First-principles data

With r2SCAN, we obtain for Er₄Y₃Ir₂Po₂ [Imm2, orthorhombic] a formation energy from the elements of -0.93 eV/atom.